rMS-RPBEl run on Sc2CH2 (P-3m1), +0.5% biaxial strain in the (0001) plane finished: DOS within ~0.2 eV of EF = 0.118 states/eV per atom, total energy per atom referenced to zero strain = 0.374 meV/atom, average of the two in-plane principal stresses (tension taken as positive) = 1.355 GPa
PBEsol run on Ag8 Cu1 Ni1 (Cmmm), +3% biaxial strain in the (001) plane (remark: doubtful) finished: DOS within ~0.2 eV of EF = 0.298 states/eV per atom, total energy per atom referenced to zero strain = 8.526 meV/atom